[PBE+U] Mn2SeO6 (P42/mnm): formation energy = -1.52 eV/atom
[r2SCAN] ordered W0.75Mo0.25Se3 (P4): formation energy = -0.18 eV/atom
[PET-MAD-S 1.6 (machine-learned potential)] La5N4P (C2/m): formation energy = -1.60 eV/atom
[PET-OMat-S (machine-learned potential)] RuFe3C4 (R3): formation energy = 0.53 eV/atom
[PBE] CoPtNi2 (P2/m): formation energy = -0.03 eV/atom
[PBEsol] Mo2Rh3 (P-3m1): formation energy = 0.10 eV/atom
[PBE+U] Er4GdZn5 (P4/mmm): formation energy = -0.35 eV/atom
[PBEsol] chromium niobate (CrNbO4) (Cmmm): formation energy = -2.43 eV/atom
[r2SCAN] Ge7Si5 (R3): formation energy = 0.03 eV/atom
[PW91] WRu3 (P63/mmc) (remark: doubtful: it includes the strain energy of another functional's geometry): formation energy = -0.05 eV/atom
[LDA] Ga5Al3Se6S2 (P3m1) (remark: doubtful: it includes the strain energy of another functional's geometry): formation energy = -0.63 eV/atom
[PBE+D3(BJ)] InNbS2Se2 (Pm): formation energy = -0.63 eV/atom
[PBEsol] Co3Sn2S2 (R-3m), ferromagnetic: formation energy = -0.46 eV/atom
[AM05] La2YAlO6 (P-6m2) (remark: doubtful: it includes the strain energy of another functional's geometry): formation energy = -3.39 eV/atom
[r2SCAN] Na2PtC2 (P-3m1): formation energy = -0.18 eV/atom
[PBE] La2CdGe (Amm2): formation energy = -0.55 eV/atom
[MACE-MPA-0+D3(BJ) (machine-learned potential)] CdZnO2 (P3m1): formation energy = -1.32 eV/atom
[PBEsol] Hf2ZrGeO8 (Pmm2): formation energy = -2.94 eV/atom
[r2SCAN] TiAl (P-6m2): formation energy = -0.27 eV/atom; vs experiment: TiAl (P4/mmm): formation enthalpy = -75 kJ/mol (298 K)
[MS2] GaAlPSb (P3m1): formation energy = -0.25 eV/atom
[r2SCAN+D4] Ga3AlAs3Bi (Amm2): formation energy = -0.31 eV/atom
[r2SCAN] SrNb3S6 (R3m) (remark: doubtful: it includes the strain energy of another functional's geometry): formation energy = -1.15 eV/atom
[r2SCAN] FeCo3 (Pmmm) (remark: doubtful: it includes the strain energy of another functional's geometry): formation energy = -0.01 eV/atom
[WC] TiMo (Cmmm): formation energy = -0.09 eV/atom
[PBE] Tc2FeAs (I-4): formation energy = -0.04 eV/atom
[PBE] BaSrZr2O6 (Cmcm): formation energy = -3.31 eV/atom
[BLYP] P2O5 (Fdd2) (remark: doubtful: it includes the strain energy of another functional's geometry): formation energy = -1.93 eV/atom; vs experiment: formation enthalpy = -2.292 eV/atom (orthorhombic, 298 K)
[PBE] Er2Cr15Ga2C3 (R-3m): formation energy = -0.07 eV/atom
[MACE-MPA-0 (machine-learned potential)] BiI (F-43m) (remark: doubtful: it includes the strain energy of another functional's geometry): formation energy = 0.37 eV/atom; vs experiment: BiI (C2/m): formation enthalpy = -13.33 kcal/mol (298 K)
[PBEsol] ordered Mg0.5Zn0.5Se (R3m): formation energy = -0.92 eV/atom
[PBE] Sr3Ni8Sn4 (P63mc): formation energy = -0.31 eV/atom
[LDA] In2GaAl2P5 (Cm) (remark: doubtful: it includes the strain energy of another functional's geometry): formation energy = -0.39 eV/atom